Simulation summary

Q: What does HSE06+D3 give for Hg3Ga3Te2SeI3 (P31m, #157)?
A: The D_calc is 6.450 g/cm³, the mean nearest-neighbour (NN) spacing is 2.651 Å, the lattice constant a is 7.055 Å, the c-axis lattice parameter is 9.114 Å, the average distance from Te to its 3 nearest neighbors is 2.691 Å and the average distance from Se to its 3 nearest neighbors is 2.500 Å.